Computed values

crystal  space group  case  method  remark  result
an isolated pair of neutral Br and Hf atoms  -  lowest electronic state found, classical scattering by the repulsive part of the potential, by centre-of-mass energy  scalar-relativistic Hartree-Fock  not checked against measurements  momentum-transfer cross section (at 100 eV) 5.06 Å²; momentum-transfer cross section (at 300 eV) 3.14 Å²; momentum-transfer cross section (at 1000 eV) 1.74 Å²; momentum-transfer cross section (at 3000 eV) 0.969 Å²
amorphous In-Ga-Zn oxide (In:Ga:Zn = 1:1:4)  -  In atom (bonded to 6 O at 2.16 to 2.36 Å), defect-free, quenched sample 4  LAK on r2SCAN geometries  such values missed their lab check, which had only other elements; a learned potential made the glass  quadrupole coupling C_Q of ¹¹⁵In 179 MHz
the gas-phase ion-pair formation e⁻ + AsH(NMe2) → AsH⁻ + NMe2⁺ + e⁻  -  -  ωB97M-V//ωB97X-D3(BJ)  not checked against measurements; a ground state's spin is unsure; the ion is taken intact, though it has a lower isomer  thermochemical threshold energy at 0 K 10.12 eV
O<sub>2</sub> on the nitrogen site in freestanding monolayer h-BN  -  -  r2SCAN+rVV10  such values missed their lab check  transition level above valence band (+1/0) -0.25 eV; transition level relative to the vacuum level (+1/0) -6.29 eV; transition level above valence band (0/-1) 1.82 eV; transition level relative to the vacuum level (0/-1) -4.22 eV
polar o-phase (Pca21) ZrO<sub>2</sub> (101) film with 8 layers of metal ions and vacuum on both sides  -  polar axis c, in-plane lattice relaxed, with areas as cut, with 1 × (OH⁻ added on the positive face and H⁺ added on the negative face) per 37 Å² cell  PBEsol on r2SCAN+rVV10 geometries  not checked against measurements; rough, as the bare film leaves this phase  energy change from the bare film (per pair of charges put on the faces, taking up H2O, negative if favorable) -2.835 eV
low-density amorphous InGaZnO<sub>4</sub> (4.75 g/cm³)  -  Ga atom (with a share of the trapped electrons; neighbours O at 1.89, 1.93 and 1.94 Å; nearest metal Zn at 2.82 Å; 1.9 Å from the defect) at an O vacancy (charge 0; the missing O was bonded to 2 In, 1 Ga and 1 Zn; nearest metals Zn at 1.8 Å, Ga at 1.9 Å, In at 2.6 Å, In at 2.6 Å and Ga at 3.3 Å)  r2SCAN  such values missed their lab check; a learned potential made the glass; the sign means little, as η is near 1  quadrupole coupling C_Q of ⁷¹Ga 12.3 MHz; field-gradient asymmetry η 0.92
the gas-phase dissociative ionization e⁻ + MgI2 → MgI⁺ + I + 2 e⁻  -  -  CCSD(T)//ωB97X-D3(BJ)  not checked against measurements  thermochemical threshold energy at 0 K 10.77 eV
loss of one Cl atom from adsorbed AlCl3 to the Al/Ni-terminated NiAl(110) surface, leaving AlCl2* and Cl*  -  -  RPBE//rev-vdW-DF2  -  activation barrier from the adsorbed reactant 0.47 eV; energy of the transition state relative to the gas-phase reactant -0.32 eV
H-transfer step from adsorbed CH<sub>2</sub>CCHC to the Ru(10-15) surface, CH<sub>2</sub>CCHC* → CHCCHC* + H*  -  -  optB88-vdW//rev-vdW-DF2  the same calculation in rev-vdW-DF2 missed its lab check  activation barrier from the adsorbed reactant 0.93 eV
amorphous In-Ga-Zn oxide (In:Ga:Zn = 1:3:6)  -  O atom (bonded to 3 Ga and 1 Zn at 1.83 to 2.11 Å), defect-free, quenched sample 2  r2SCAN with semicore states  such values missed their lab check; a learned potential made the glass  quadrupole coupling C_Q of ¹⁷O 2.78 MHz
dissociation of adsorbed MoF into adsorbed Mo and F on Mo(110) with 8.9 preadsorbed C atoms per nm²  -  1.12 nm² cell  r2SCAN+rVV10//rev-vdW-DF2  the same calculation in rev-vdW-DF2 missed its lab check on clean surfaces' barriers; the surface itself rearranges; the layer rearranges into a higher form than its reference, and a lower one may exist; the layer has a lower arrangement that the search missed; the barrier may be too high, as the path starts above the reactants' lowest state; may include a further rebuilding of the surface; the barrier may be too low, as DFT didn't follow the whole path  activation barrier from the adsorbed reactant 1.10 eV
Cu  Fm-3m, #225  in tension along [111], other stresses relaxed  r2SCAN  -  distance between the Cu-Cu neighbours that the load stretches most (at 0% tensile strain) 2.527 Å; distance between the Cu-Cu neighbours that the load stretches most (at 1% tensile strain) 2.541 Å; distance between the Cu-Cu neighbours that the load stretches most (at 2.5% tensile strain) 2.564 Å; distance between the Cu-Cu neighbours that the load stretches most (at 5% tensile strain) 2.603 Å; distance between the Cu-Cu neighbours that the load stretches most (at 7.5% tensile strain) 2.643 Å; distance between the Cu-Cu neighbours that the load stretches most (at 10% tensile strain) 2.683 Å
CH<sub>2</sub>CH* → CH<sub>2</sub>* + CH* on the Al-terminated γ-TiAl (110) surface  -  -  harmonic transition-state theory on rev-vdW-DF2  this method missed its lab check on barriers  log10 of the forward rate constant in s⁻¹ (200 °C) 4.6; log10 of the forward rate constant in s⁻¹ (300 °C) 6.1; log10 of the forward rate constant in s⁻¹ (400 °C) 7.2; log10 of the backward rate constant in s⁻¹ (300 °C, per site at unit coverages) -1.2
polar Pca2₁ HfO<sub>2</sub> containing Ba on 6.25% of cation sites together with compensating O-site vacancies on 3.12% of O sites  -  (001) film at +2% biaxial strain, one quasi-random Hf30Ba2O62 cell  LDA  not checked against measurements  mean static permittivity (at fixed strain) 24.1; static permittivity normal to the film (at fixed strain) 24.6; mean optical permittivity 5.09; static permittivity along the long axis a (at fixed strain) 22.2; static permittivity along b (at fixed strain) 25.4; static permittivity along the polar axis c (at fixed strain) 24.6
Cl-terminated Si(100)-(2×1) (one Cl per dimer atom)  -  etch step (*O)(*Si)(*SiCl)SiCl + HCl(g) → (*Si)(*SiCl)SiCl2···*OH (HCl adding across the Si-O back bond; O inserted in one of its back bonds), 1.18 nm² cell  r2SCAN+rVV10  so low a frequency is only rough  lower bound on the transition state's imaginary frequency 150 cm-1
gaseous ReI3⁻  -  sextet, anion of: rhenium triiodide  PBE0-D3(BJ)//ωB97X-D3(BJ)  -  electronic energy of the quartet relative to the sextet 0.63 eV